Calculated properties

Q: What does r²SCAN+rVV10 give for Tl$_{2}$CdCl$_{4}$ (space group Pbam, No. 55)?
A: The bulk modulus is 23 GPa.

Task: estimate the r²SCAN+U+rVV10 result for Sr$_{2}$CoO$_{2}$Br$_{2}$ (space group I4/mmm, No. 139).
Answer: bulk modulus 51 GPa

Task: estimate the DFT-r2SCAN result for K$_{2}$SnCl$_{4}$·H$_{2}$O (space group Pnma, No. 62).
Answer: bulk modulus 14 GPa

Task: estimate the r²SCAN+rVV10 result for AgSb2Te4 (space group R-3m).
Answer: bulk modulus 37 GPa

Q: What does DFT-r2SCAN give for La$_{3}$Pt$_{4}$Sn$_{4}$ (space group Immm, No. 71)?
A: The bulk modulus is 106 GPa.

Task: estimate the DFT-r2SCAN result for Ba2Au3Ga4Sn (space group P-4m2).
Answer: bulk modulus 65 GPa

Task: estimate the r²SCAN+rVV10 result for Tl3InO3 (space group P21/m).
Answer: bulk modulus 30 GPa

Q: What does DFT-r2SCAN give for HfCu$_{4}$Au (space group F-43m, No. 216)?
A: The bulk modulus is 174 GPa.

Task: estimate the DFT-r2SCAN result for HfPtAg (space group P4/nmm).
Answer: bulk modulus 153 GPa

Q: What does r²SCAN+rVV10 give for PbVO$_{3}$Cl (space group Pnma, No. 62)?
A: The bulk modulus is 50 GPa.

Task: estimate the DFT-r2SCAN result for AgTaS$_{3}$ (space group Cmcm, No. 63).
Answer: bulk modulus 93 GPa

Q: What does DFT-r2SCAN give for ScHfNiRh (space group F-43m, No. 216)?
A: The bulk modulus is 154 GPa.